DFT results

Crystal; Space group; Case; Method; Remark; Result
Ta2Ru2IrCo3; C2/m; +1.5% biaxial strain in the (001) plane, other dimensions held; PBEsol; -; "mean distance to the nearest neighbour 2.663 Å; shortest distance from Ru to its first shell of neighbours 2.663 Å; longest distance from Ru to its first shell of neighbours 2.703 Å"
magnetite (Fe3O4); Fd-3m; +2.4% biaxial strain in the (001) plane, other dimensions held; PBE; not the ground state; "mean distance to the nearest neighbour 2.004 Å; shortest distance from Fe to its first shell of neighbours 1.970 Å; longest distance from Fe to its first shell of neighbours 2.120 Å"
monoclinic Al₃In₃P₄As₂; Cm, No. 8; +1.6% equibiaxial strain in (010), other strain components zero; PBEsol; -; "mean distance to the nearest neighbour 2.453 Å; shortest distance from P to its first shell of neighbours 2.387 Å; longest distance from P to its first shell of neighbours 2.607 Å"
orthorhombic ordered W₀.₅Mo₀.₅; Cmmm, No. 65; -3.6% equibiaxial strain in (001), other strain components zero; PBE; -; "mean distance to the nearest neighbour 2.655 Å; shortest distance from Mo to its first shell of neighbours 2.655 Å; longest distance from Mo to its first shell of neighbours 2.711 Å"
In3AlP2As2; Cm; on the lattice of Ga3AlP2As2; PBEsol; -; "mean distance to the nearest neighbour 2.347 Å; mean distance from the In site to its 4 nearest neighbours 2.440 Å"
zeta-Zn₁₃Fe; -; shear strain of +4.5% between the [100] and [010] directions; PBEsol; -; "mean distance to the nearest neighbour 2.525 Å; shortest distance from Fe to its first shell of neighbours 2.502 Å; longest distance from Fe to its first shell of neighbours 2.590 Å"
tetragonal GaSc₂N₃; I4/mmm, No. 139; uniaxial [001] strain of -3.6%, laterally clamped; PBEsol; -; "mean distance to the nearest neighbour 2.074 Å; shortest distance from N to its first shell of neighbours 2.071 Å; longest distance from N to its first shell of neighbours 2.211 Å"
monoclinic ordered Sc₀.₁₂₅Ga₀.₁₂₅Al₀.₇₅N; C2/m, No. 12; +1.5% equibiaxial strain in (100), other strain components zero; PBEsol; -; "mean distance to the nearest neighbour 2.024 Å; shortest distance from Ga to its first shell of neighbours 2.022 Å; longest distance from Ga to its first shell of neighbours 2.127 Å"